Simulation summary

* monoclinic NiMo2Si2 (C2/m, monoclinic): r2SCAN meta-GGA lattice parameter a 9.684 Å, lattice parameter b 3.519 Å, length of lattice vector c 8.889 Å, density 7.698 g cm⁻³, average nearest-neighbor distance ⟨dNN⟩ 2.309 Å, conventional unit cell angle β 119.1 degrees
* rhombohedral La2Te2S (R-3m, rhombohedral), under biaxial strain of -3% in the (0001) plane: HSE06+D3 lattice parameter a 4.336 Å, length of lattice vector c 31.55 Å, density 5.479 g cm⁻³, average nearest-neighbor distance ⟨dNN⟩ 3.070 Å, shortest La–neighbor distance in the first coordination shell 3.064 Å, maximum first-shell bond length around lanthanum 3.096 Å